When a surface Ti atom (bonded to 8 Si, and to N of the adsorbate; 0.1 Å above the adsorbate-free surface's top heavy atom; one of 2 alike) beside intact adsorbed HfCp(NMe2)3 on bare C54-TiSi2(001) (coverage 0.64 per nm²) is calculated with r²SCAN+rVV10 (remark: the thin slab distorts; the surface is metastable, as it has a lower form; partly dissociated, with a bond stretched by over 18%; at best metastable, as a reacted form is lower), the shortest bond length Ti-Si is 2.66 Å, the longest bond length Ti-Si is 2.89 Å and the bond length Ti-N (to the adsorbate) is 2.17 Å.